C29H23OP [Cc], at 2 GPa / PET-OMAD-S+D3(BJ) (machine-learned potential) / lowest zone-center optical phonon frequency (negative if imaginary) 39.07 1/cm
monoclinic RuCo$_2$Ni [Cm, #8], +2.25% [100]/[010] shear strain / BLYP / net magnetization 0.75 Bohr magnetons per atom
hexagonal MoN [P6$_3$/mmc, #194], under uniaxial strain of +1.6% in the [1-100] direction / HSE06 hybrid DFT / near-Fermi-level density of states (DOS, window half-width ≈ 0.2 eV) 0.283 states/eV per atom / strain energy 4.587 meV/atom / applied uniaxial stress (σ > 0 for tension) 9.274 GPa
ZrTi2S [Cmcm] / HSE06 hybrid DFT / formation energy from the elements -0.98 eV per atom